Simulation summary

Calculations on AlGaO$_6$Si$_2$ [P31m] with DFT-HSE06 yield an average volume per atom of 11.3 Å3/atom.

With DFT-PBEsol, we obtain for AgAs$_3$Ge$_2$ [Cc] an average volume per atom of 23.7 Å3/atom.

With DFT-PBEsol, we obtain for Mg2Pd3Zn [P4/mmm] an average volume per atom of 14.9 Å3/atom.

Calculations on Ru3B [Cmcm] with DFT-r2SCAN yield an average volume per atom of 11.6 Å3/atom.